Crystal, Symmetry, Theory, Remark, Energy of mixing from Y3ScN4 and Y3InN4 in the R-3m structure [meV/atom]
monoclinic Y₉Sc₂InN₁₂, #12, LDA, doubtful: it includes the strain energy of another functional's geometry, 6.058